{"formula": "bare TiN(100) surface", "case": "Mo(CO)6 adsorbed on a full inhibitor layer of acetylacetone (enol) (bound by Hacac → C5H7O2* + ½ H2; 3.4 per nm²), less one molecule per cell,, slab cell with a surface area of 1.78 nm²", "xc": "r2SCAN+rVV10", "nearest-neighbour distance from the molecule's C to inhibitor H [angstrom]": 2.42, "vertical position of the precursor's Mo atom relative to the topmost non-hydrogen atom of the unperturbed layer, positive above [angstrom]": 2.3, "Bader charge of the adsorbate [e]": -0.11}